{"formula": "monoclinic PdAlTe4", "sg": "C2/m, #12", "xc": "PBEsol", "calculated bandgap [eV]": 0.00}
{"formula": "cubic Sc3WO", "sg": "Pm-3m, #221", "case": "constrained to the Sc3NbO lattice", "xc": "HSE06", "calculated bandgap [eV]": 0.00}
{"formula": "Be3As2", "sg": "P63/mmc", "xc": "DD-RSH-CAM", "calculated bandgap [eV]": 1.58}
{"formula": "orthorhombic Ta3Mn3Ir3Al2Tl", "sg": "Imm2, #44", "xc": "HISS", "calculated bandgap [eV]": 1.37}
{"formula": "trigonal MgAs2O6", "sg": "P-31m, #162", "case": "-2.4% [11-20] uniaxial strain, lateral dimensions fixed", "xc": "TPSS", "calculated bandgap [eV]": 3.31}
{"formula": "cubic lead metasilicate", "sg": "Pm-3m, #221", "case": "biaxial ε_∥ = -4.5%, (001) plane", "xc": "HSE06", "calculated bandgap [eV]": 2.62}
{"formula": "GeSi2C3", "sg": "Cm", "case": "-1% biaxial strain in the (001) plane", "xc": "HSE03", "calculated bandgap [eV]": 0.72}
{"formula": "tetragonal zirconium monosulfide", "sg": "P4/nmm, #129", "case": "biaxial ε_∥ = -1.6%, (110) plane", "xc": "HSE12s", "calculated bandgap [eV]": 0.00, "experiment": "unstrained ZrS (NaCl type, Fm-3m): band gap 0 eV (a metal, no gap)"}
{"formula": "hexagonal WPtMo2S8", "sg": "P-6m2, #187", "xc": "r2SCAN+D3(BJ)", "calculated bandgap [eV]": 0.00}
{"formula": "orthorhombic Hg2Zn3S2Te3", "sg": "Imm2, #44", "case": "uniaxial strain ε = -2% along [100]", "xc": "HSE06", "calculated bandgap [eV]": 0.58}
{"formula": "tetragonal VNbC2", "sg": "I41/amd, #141", "xc": "HSE06", "calculated bandgap [eV]": 0.00}
{"formula": "tetragonal HfPt2Au", "sg": "I4/mmm, #139", "case": "biaxial ε_∥ = -1%, (001) plane", "xc": "HSE06", "calculated bandgap [eV]": 0.00}
{"formula": "rhombohedral PbHg4SeTe4", "sg": "R3m, #160", "xc": "M06-SX", "calculated bandgap [eV]": 0.41}
{"formula": "K2NiF4-type Rb2ZnF4", "sg": "I4/mmm", "xc": "QSGW", "calculated bandgap [eV]": 10.21}
{"formula": "tetragonal barium peroxide", "xc": "HSE06", "calculated bandgap [eV]": 3.80}
{"formula": "monoclinic Cs4AuIBrCl", "sg": "P2/m, #10", "xc": "LDA", "calculated bandgap [eV]": 3.21}
{"formula": "tetragonal Sb4AlN5", "sg": "I-4m2, #119", "xc": "HSE06", "calculated bandgap [eV]": 0.00}
{"formula": "wurtzite zinc oxide", "sg": "P63mc, #186", "case": "shear strain of +3% between the [0001] and [11-20] directions", "xc": "PBEsol", "calculated bandgap [eV]": 0.67, "experiment": "unstrained ZnO (hexagonal, P63mc): band gap 3.3 eV"}
{"formula": "Pt5Pb", "sg": "Cmmm", "xc": "HSE12s", "calculated bandgap [eV]": 0.00}
{"formula": "orthorhombic Cd3SSeTe", "sg": "Imm2, #44", "xc": "HSE06", "calculated bandgap [eV]": 1.39}
{"formula": "trigonal HgZn5Se6", "sg": "P3m1, #156", "case": "constrained to the HgZn5S6 lattice", "xc": "PBEsol", "calculated bandgap [eV]": 0.69}
{"formula": "Mn2Mo", "sg": "I4/mmm", "xc": "WC", "remark": "doubtful", "calculated bandgap [eV]": 0.00}
{"formula": "α′-Ag3In", "case": "shear strain of +1.8% between the [110] and [001] directions", "xc": "PBEsol", "calculated bandgap [eV]": 0.00}
{"formula": "trigonal Ru3Rh2Ag", "sg": "P3m1, #156", "xc": "PBEsol+DMFT", "calculated bandgap [eV]": 0.00}
{"formula": "Li4SrAs2", "sg": "R-3m", "xc": "HSE06", "calculated bandgap [eV]": 1.48}
{"formula": "SrMg2N2", "sg": "P-3m1", "xc": "r2SCAN", "calculated bandgap [eV]": 2.42}
{"formula": "tetragonal YSn2N3", "sg": "I4/mmm, #139", "xc": "LDA (VWN)", "calculated bandgap [eV]": 0.00}
{"formula": "hexagonal Mo4RuAlN2", "sg": "P-6m2, #187", "case": "constrained to the Ti4RuAlN2 lattice", "xc": "r2SCAN", "calculated bandgap [eV]": 0.00}
{"formula": "tetragonal GeSi7", "sg": "P-4m2, #115", "case": "biaxial ε_∥ = +4.5%, (001) plane", "xc": "PBEsol0", "remark": "doubtful", "calculated bandgap [eV]": 0.95}
{"formula": "trigonal Mg5ZnS2Te4", "sg": "P3m1, #156", "xc": "M11", "calculated bandgap [eV]": 6.90}
{"formula": "tetragonal BeMgZn2S4", "sg": "P-42m, #111", "case": "(100) in-plane biaxial strain of -1.5%, no out-of-plane cell relaxation", "xc": "HSE06", "calculated bandgap [eV]": 4.25}
{"formula": "rhombohedral CsYIn2I6", "sg": "R3, #146", "xc": "HSE06", "calculated bandgap [eV]": 3.02}